Computed values

At the SevenNet-0 (machine-learned potential) level, N substituting for S (next to 2 Mo and 1 W) in a sheet of WMoS2Se2 (1 in 12) shows a substitutional energy of 1.96 eV.